Task: estimate the transition-state theory on optB88-vdW//r2SCAN+rVV10 (no better than guessing on published processes) result for the initial uptake of (2,4-dimethylpentadienyl)(ethylcyclopentadienyl)ruthenium after the inhibitor acetylacetone (enol) (100 Pa; a full layer wherever it stays) on uncovered TiN(100) vs. amorphous Si<sub>3</sub>N<sub>4</sub> functionalized with NH<sub>2</sub> at 4.3/nm² and NH at 4.3/nm² (under 10 Pa of precursor) (remark: r2SCAN+rVV10 missed its lab check on sticking probabilities; first steps on ideal surfaces, not a film's selectivity; one patch of a glass that a learned potential made; the slab has a lower form; this approach missed its lab check on selectivity; uptake on Si3N4 may be too low; uptake on TiN(100) is rough).
Answer: log₁₀(r(TiN(100))/r(Si<sub>3</sub>N<sub>4</sub>)), T = 150 °C 2.0, log₁₀(r(TiN(100))/r(Si<sub>3</sub>N<sub>4</sub>)), T = 250 °C 1.6 and log₁₀(r(TiN(100))/r(Si<sub>3</sub>N<sub>4</sub>)), T = 350 °C 1.2